At the rev-vdW-DF2 level, the reaction Ir(MeCp)(chd)* → Ir(cyclo[CH2CHCHCHCHCH])(MeCp)* + H* on Ir(211) precovered with 1.6 (MeCp) per nm² (1.82 nm² cell, chd: 1,3-cyclohexadiene) (remark: this method missed its lab check on clean surfaces' barriers; the clean surface's value is doubtful; it binds differently on the clean surface) shows a ΔE_TS relative to the clean surface (gas-phase reference for both) of 1.70 eV.